Sr2SbBr(11-20) surface in R-3m, no. 166 (7.1 Å slab) was studied in BEEF-vdW, where its calculated minimum vertical band gap equals 0.303 eV.

Within HSE06, the (11-20) surface of MgPb3SnS5 in R3m (6.1 Å film) is found to have a calculated minimum vertical band gap of 1.142 eV.

The (100) surface of Ge3Si in P21/m (13.7 Å film, hydrogen-capped) was studied in PBEsol, where its calculated minimum vertical band gap equals 0.625 eV.

Within r2SCAN, the (100) surface of NaMgSb in P4/nmm (11.5 Å film) is found to have a calculated minimum vertical band gap of 1.333 eV.

A 2D slab of PdP2S6 in C2, no. 5 (1 ML) was studied in HSE06+D3, where its calculated minimum vertical band gap equals 1.787 eV and its mh* (harmonic average over directions) equals 0.566 m₀.

Within r2SCAN+D3(BJ)-ATM, ScIn3GaN5(100) surface in Imm2, no. 44 (5.2 Å slab) (remark: doubtful: the gap is so narrow that the bands may be crossed or inverted) is found to have a calculated minimum vertical band gap of 0.254 eV.

Within LDA, In5GaP6 in C2 (remark: doubtful: the result may owe much to the strain of another method's geometry) is found to have a calculated minimum vertical band gap of 0.629 eV.

K2Li2SnTe4(110) surface in Fmm2, no. 42 (13.0 Å slab) was studied in LDA, where its calculated minimum vertical band gap equals 1.190 eV.

Within vdW-DF3-opt2, Sc5AlN6(010) surface in Cmmm, no. 65 (6.6 Å slab) is found to have a calculated minimum vertical band gap of 0.556 eV.

A thin film exposing the (11-20) face of MgZn3Te4 (thickness ≈ 11 Å, Se substituted for the outermost Te) was studied in HISS, where its calculated minimum vertical band gap equals 3.288 eV.

BaGaAlTe4(100) surface in P4/nbm, no. 125 (8.4 Å slab) was studied in HSE12, where its calculated minimum vertical band gap equals 2.788 eV.

Within r2SCAN, BeHg3Te4(100) surface in I-42m, no. 121 (12.6 Å slab) (remark: doubtful: the cells may differ in a second way, such as a distortion that only some of them made, so their differences needn't come from the stated change) is found to have a calculated minimum vertical band gap of 1.298 eV.

Cu2ZrSSeTe(001) surface in C2/m, no. 12 (14.0 Å slab) was studied in HSE06, where its calculated minimum vertical band gap equals 0.953 eV.

Within HISS+SOC, CsBr2(110) surface in I4/mmm, no. 139 (3.4 Å slab) is found to have a calculated minimum vertical band gap of 3.769 eV.

Within SG4, a sheet of Sb2STe2 in P2/m (1 layer) is found to have a calculated minimum vertical band gap of 0.737 eV.

The (11-20) surface of MgBe2P2 in P-3m1 (10.9 Å film) was studied in HSE06, where its calculated minimum vertical band gap equals 1.802 eV.